Simulation summary

Compound; Symmetry; Case; Method; Volume [A^3/atom]
MgO6Zn5; C222; -0.8% equibiaxial strain in (010); DFT-r2SCAN; 11.8
Sr2TaNbN2O4; P4cc; at 5 GPa; SevenNet-0 (machine-learned potential); 13.1